DFT results

MoF₆ on an amorphous HfO₂ film surface with [OH] = 6.7 nm⁻², adsorbed without dissociation, 0.84/nm² by r2SCAN+rVV10 (remark: partly dissociated, with a bond stretched by over 18%; one small patch, and a learned potential made the glass; a bond of the surface opens) => shortest F(adsorbate)-Hf(surface) bond length 2.09 angstrom, shortest Mo(adsorbate)-O(surface) bond length 1.73 angstrom, min. d(H···F), H-bond with surface O-H as the donor 1.55 angstrom, largest change in Mo-F bond length on adsorption 0.409 angstrom